Computed values

| compound | symmetry | system | method | compression modulus [GPa] |
|---|---|---|---|---|
| HfV₂C₂ | Immm | - | HSE06 | 220 |
| Cs₂ThI₆ | Fm3̄m | - | r2SCAN | 9 |
| Co5Al6 | Immm | - | MEAM (force field) | 144 |
| W4AlGeC2 | P-6m2 | - | r2SCAN | 226 |
| NaLiPb₂S₃ | Cm | - | r2SCAN | 24 |
| Ta₄Hf₅ | P3̄m1 | - | PBEsol | 137 |
| Hf₂PdSi₂ | C2/m | - | PET-OMat-S (machine-learned potential) | 160 |
| Pb₂IrBiO₆ | R3̄ | - | PBEsol | 118 |
| MgCdZn₂O₄ | P3m1 | - | MACE-MPA-0 (machine-learned potential) | 110 |
| Bi4SnTe4 | C2/m | - | PET-OMAD-S (machine-learned potential) | 23 |
| MnRh2Ga4 | P4/mmm | - | r2SCAN | 144 |
| FePdNi₄ | C2/m | - | EAM (force field) | 152 |
| Ca₂PdAu₃Ga₂ | P3m1 | - | MACE-MPA-0 (machine-learned potential) | 58 |
| Ga3Se2S | P3m1 | at 3 GPa | PET-OMat-S+D3(BJ) (machine-learned potential) | 54 |
| Al₂Ge₂O₇ | C2/m | external pressure of 9 GPa | PBEsol | 204 |
| MgCd₂SSe₂ | Cm | - | HSE06 | 53 |
| Co7Al | Fm-3m | - | PBEsol | 222 |
| FeRu7 | Fm-3m | - | MACE-MPA-0 (machine-learned potential) | 283 |
| Be₂Si₂PAs₃ | C2 | - | SevenNet-l3i5 (machine-learned potential) | 89 |
| Ba₂SrRuO₆ | Fm3̄m | - | PET-OMat-S (machine-learned potential) | 102 |
| Pb₂Sb₂S₃Po₂ | P3̄m1 | - | rVV10 | 42 |
| Nb2WSiGe5 | C2 | - | PET-MAD-S 1.6 (machine-learned potential) | 149 |
| CoAgCu2Al6 | P3m1 | - | PET-OMat-S (machine-learned potential) | 107 |
| TiRh3B | Pm-3m | - | PBEsol | 242 |
| IrFeBi₂O₈ | Cmmm | - | SevenNet-l3i5 (machine-learned potential) | 131 |
| Co8Rh3 | C2/m | - | SevenNet-0 (machine-learned potential) | 204 |
| Zr₅VC₆ | C2/m | - | SevenNet-0 (machine-learned potential) | 252 |
| Ca₃Cu₂Be₂P₄ | P3̄m1 | - | r2SCAN | 83 |
| Fe₄Co₂PdNi₃ | Amm2 | - | PET-OMat-S (machine-learned potential) | 158 |
| PtPd₅ | C2/m | - | EAM (force field) | 208 |
| Sc₄PbTe₃ | Pm3̄m | - | MACE-MPA-0 (machine-learned potential) | 58 |
| Pb₂Sn₂SeS₃ | Cmmm | - | PBEsol | 59 |